Calculated properties

When a 2D sheet of ZrSnSe₄ is calculated with r2SCAN, the WF is 5.97 eV.

When a 2D sheet of CoPd₅Cl₂ is calculated with HSE06 (remark: doubtful: this k-mesh is coarse for a metal), the WF is 5.87 eV.

We ran PBEsol on a 2D sheet of HfPtZr₂Te₈ and found that its WF is 4.81 eV.

We ran HSE06 on a 2D sheet of TiSe₂ (remark: doubtful: this k-mesh is coarse for a metal) and found that its WF is 5.20 eV.

We ran HSE06 on a 2D sheet of WTeO₆ (remark: doubtful: this k-mesh is coarse for a metal) and found that its WF is 9.75 eV.

We ran PBE on a 2D sheet of Ga₂Se₂Te (remark: doubtful) and found that its WF is 5.30 eV.

We ran r²SCAN+D3(BJ) on a sheet of NdLaSe6 (remark: doubtful) and found that its WF is 5.84 eV.

When a 2D sheet of WHfTe₄ (cell parameters taken from WMoTe₄) is calculated with HSE06 (remark: doubtful: this k-mesh is coarse for a metal), the WF is 4.99 eV.

When a sheet of WReSe4 is calculated with WC, the WF is 4.29 eV.

We ran revPBE on a sheet of Fe2STe (remark: doubtful: a missing or small moment may come from starting with too little spin, or none) and found that its WF is 4.19 eV.

When a 2D sheet of AlVTe₄ is calculated with HSE06 (remark: doubtful: this k-mesh is coarse for a metal), the WF is 5.31 eV.

When a 2D sheet of WVSe₂Te₂ (+6% uniaxial strain along the shortest lattice vector) is calculated with r²SCAN+rVV10 (remark: doubtful), the WF is 4.97 eV.